| Compound | Symmetry | Functional | Remark | Calculated band gap [eV] |
|---|---|---|---|---|
| K₂BiTaO₆ | Cmmm, orthorhombic | DFT-r2SCAN | - | 0.00 |
| ordered Cs₀.₅Rb₀.₅AuI₃ | Cm, monoclinic | HSEsol | - | 1.13 |
| YNiIr | Imma, orthorhombic | DFT-r2SCAN | - | 0.00 |
| HgCdO2 | C2/m | DFT-HSE06 | - | 1.94 |
| LiPS₃ | C2/m, monoclinic | DFT-r2SCAN | - | 2.12 |
| PrSeS | P2₁/c, monoclinic | DFT-HSE06 | 4f levels left out | 1.40 |
| Cs4Pb3P4S15 | P1 | DFT-r2SCAN | - | 2.07 |
| CdGaAlS₄ | I-4, tetragonal | r²SCANh | - | 3.63 |